compound	symmetry	functional	CIE 1976 lightness	a* coordinate in CIELAB color space	b* coordinate in CIELAB colour space	colour coordinate C* (CIELAB)
Au2 Mg5 Pd1 Sn2	P4/mbm, No. 127	r²SCAN	91	1	2	2
As1 Hf1 P1 Ti1	P-3m1, No. 164	r²SCAN	75	2	4	4
Y2Pd2Sn	C2/c	r²SCAN	78	1	16	16
Au4 Ca1 Sc1 Zn2	R-3m, No. 166	r²SCAN	84	1	5	5
VCoNiGa	I-4m2	r²SCAN	79	0.00	4	4
Co2Al2Ge	P-3m1	r²SCAN	70	3	7	8
Ca1 La1 Ni2 P2	P-3m1, No. 164	r²SCAN	74	-5	19	20
Au1 Pt1 Sc2	Fm-3m, No. 225	r²SCAN	68	14	28	31
Zr4Bi2AsP	P-3m1	r²SCAN	74	2	-3	4
Cu2AuAlS4	I-42m	r²SCAN	28	23	-14	27
Ag1 Sn1 Sr1 Y1	F-43m, No. 216	r²SCAN	76	0.00	-4	4
Ge4 La2 Pt1 Ru3	P-4m2, No. 115	r²SCAN	74	-4	7	8